Computed values

- TiMoN<sub>2</sub> (Pmm2, #25), neutral N vacancy (next to 4 Mo and 2 Ti), 32-atom host supercell: DFT (PBEsol) density of states within about 0.4 eV of the Fermi energy 0.301 states/eV per atom
- Ir<sub>2</sub>PtPd<sub>2</sub>Ni<sub>3</sub>Si<sub>4</sub> (Pm, #6): DFT (r2SCAN) density of states within about 0.4 eV of the Fermi energy 0.324 states/eV per atom
- Co<sub>3</sub>GeSnS<sub>2</sub> (R-3m, #166), substitutional Li on the Ge site, substitution level 1/4: DFT (PBEsol) (remark: doubtful: the average over energy may be far from the value at the Fermi level itself, and can even change the other way) density of states within about 0.4 eV of the Fermi energy 0.542 states/eV per atom
- awaruite (Ni<sub>3</sub>Fe), neutral interstitial H atom, 32-atom host supercell: DFT-LDA (remark: doubtful) density of states within about 0.4 eV of the Fermi energy 0.955 states/eV per atom
- Ni2In3 (P-3m1), neutral In vacancy (6-fold site), 30-atom cell: DFT (PBE) density of states within about 0.4 eV of the Fermi energy 0.404 states/eV per atom
- HfTiSbP (P6<sub>3</sub>mc, #186): DFT (PBE) density of states within about 0.4 eV of the Fermi energy 0.370 states/eV per atom
- TaMoS<sub>4</sub>, atomically thin sheet: revPBE density of states within about 0.4 eV of the Fermi energy 0.429 states/eV per atom
- Zr<sub>2</sub>NbMn<sub>8</sub>Al (P3m1, #156): DFT (PBE) density of states within about 0.4 eV of the Fermi energy 1.244 states/eV per atom, spin polarization near E<sub>F</sub> 2.45 %, maximum site-projected spin moment 1.309 Bohr magnetons, formation energy referenced to the P3m1 phases of Zr<sub>3</sub>Mn<sub>8</sub>Al and Nb<sub>3</sub>Mn<sub>8</sub>Al 3.940 meV atom⁻¹
- WAu7 (Im-3m): DFT (r2SCAN) (remark: doubtful) density of states within about 0.4 eV of the Fermi energy 0.925 states/eV per atom
- In (Fm-3m, #225), substitutional Cd dopant, substitution level 1/27: DFT (PBE) density of states within about 0.4 eV of the Fermi energy 0.449 states/eV per atom
- CuInF<sub>4</sub> (Cmmm, #65): DFT (r2SCAN) (remark: doubtful) density of states within about 0.4 eV of the Fermi energy 0.213 states/eV per atom, spin polarization near E<sub>F</sub> -66.59 %
- CoRuAl<sub>2</sub> (Fm-3m, #225), neutral Ru vacancy, 32-atom host supercell: DFT (PBE) (remark: doubtful) density of states within about 0.4 eV of the Fermi energy 0.545 states/eV per atom
- TaFe<sub>2</sub> (Fd-3m, #227), substitutional Nb on the Ta site, substitution level 1/8: DFT (PBE) density of states within about 0.4 eV of the Fermi energy 1.230 states/eV per atom, spin polarization near E<sub>F</sub> -10.65 %, total magnetic moment per cell 18 Bohr magnetons, maximum site-projected spin moment 1.296 Bohr magnetons
- SrCu2Sb2 (P4/nmm): DFT-LDA density of states within about 0.4 eV of the Fermi energy 0.285 states/eV per atom
- ordered Hf<sub>0.5</sub>Ti<sub>0.5</sub>H<sub>2</sub> (R-3m, #166), substitutional Fe on the Ti site, substitution level 1/4: DFT (PBEsol) density of states within about 0.4 eV of the Fermi energy 0.405 states/eV per atom
- Ag<sub>9</sub>In<sub>2</sub>Sn (P-3m1, #164): DFT (PBEsol) density of states within about 0.4 eV of the Fermi energy 0.291 states/eV per atom